Cd4ZnSTe4 (Cm), Br substituting for Te (site 2 of 4), 1 in 12 / PET-MAD-S 1.6+D3(BJ) (machine-learned potential) / substitution energy 0.12 eV
SrAl2Te4 (P4/nbm), Pb substituting for Al (site 2 of 2), 1 in 8 / DFT (r2SCAN) / unit cell dimension a 8.414 Å / c lattice constant 6.901 Å / ⟨dNN⟩ (dopant site, 4-fold coordination) 2.968 Å / lattice volume change on a per-atom basis 3.124 %
Ga2SeTe2 (Cc) / DFT (r2SCAN) / harmonic mean of the directional hole effective masses 0.441 mₑ
RuRh4Al5 (P4/mmm), (110) surface, 6.3 Å film / BEEF-vdW / vacuum work function 4.94 eV
CdAl4As4Se (R3m) / N12-SX / electron effective mass 0.34 mₑ
Mn4C (Pm-3m), neutral Mn vacancy (14-fold site), 40-atom cell / DFT (PBEsol) (remark: doubtful) / average DOS within approximately ±0.4 eV of the Fermi level 0.809 states/eV per atom / degree of spin polarisation around EF 40.29 %
CaIrIn4 (Pmma) / DFT (r2SCAN) / calculated density 8.231 g/cm^3 / average nearest-neighbour interatomic distance 2.802 Å / unit cell dimension a 8.717 Å / lattice parameter b 4.273 Å / c lattice constant 7.491 Å / mean interatomic distance between calcium and its 13 nearest neighbouring atoms 3.453 Å
MgZn2O3, (10-10)-oriented film, about 10 Å thick ({211} on the underlying cubic axes), with Cu for the outermost Zn / DFT (PBEsol) / vacuum work function 5.80 eV
2H-Si, W_Si, 1 in 36 / PET-OMat-S (machine-learned potential) / substitution energy 3.83 eV
wurtzite-stannite MgCu2SiS4, Re_Si, 1 in 4 / hybrid DFT (HSE06) / calculated widest band gap in the vicinity of the Fermi level 1.113 eV / calculated occupied-unoccupied gap 1.113 eV / total magnetization of the cell 1 μ_B / largest local magnetic moment (spin contribution) 0.554 μ_B [lab value: undoped MgCu2SiS4 (orthorhombic, Pmn21): band gap = 3.2 eV]
Y6BS5 (C2/m), V_S^0 (site 1 of 3), 36-atom cell, from the pure elements / DFT (PBEsol) / defect formation enthalpy ΔHf 4.41 eV
UPtGe (Imm2), (100) surface, 6.5 Å film / DFT (PBEsol) / average nearest-neighbour interatomic distance 2.644 Å / film thickness t from the outermost nuclear positions 4.810 Å / minimum interatomic distance 2.474 Å